Computed values

Q: What does DFT-r2SCAN give for Cr_i in Si2CN4 [#41] (remark: this charge state isn't settled)?
A: The r_min(Cr–N), charge state q = +1 is 2.00 Å.